DFT results

Task: estimate the HSE06+BSE result for GaInO3 (Cmc21).
Answer: real part of the complex refractive index at 589 nm with excitonic effects 2.015

Q: What does HSE06+BSE give for Al2InN4Sc (I-4m2)?
A: The real part of the complex refractive index at 589 nm with excitonic effects is 2.606.

Q: What does G0W0+BSE give for 4H-CSi (sheared by +4.5% between the [1-100] and [11-20] axes)?
A: The real part of the complex refractive index at 589 nm with excitonic effects is 2.690.
In experiments on unstrained CSi (4H, P63mc), the refractive index is 2.7.

Q: What does G0W0+BSE give for Ba6O8Zr (Fm-3m)?
A: The real part of the complex refractive index at 589 nm with excitonic effects is 1.954.

Q: What does HSE06+BSE give for BaO2Zn (P4/nmm)?
A: The real part of the complex refractive index at 589 nm with excitonic effects is 2.160.

Q: What does HSE06+BSE give for F6LaNaTl2 (I4/m)?
A: The real part of the complex refractive index at 589 nm with excitonic effects is 1.896.

Q: What does HSE06+BSE give for wolframite-type GaO4Ta (-1% equibiaxial strain in (010))?
A: The real part of the complex refractive index at 589 nm with excitonic effects is 2.256.

Task: estimate the G0W0+BSE result for FHg (I4/mmm) (under 0.5 GPa).
Answer: real part of the complex refractive index at 589 nm with excitonic effects 2.203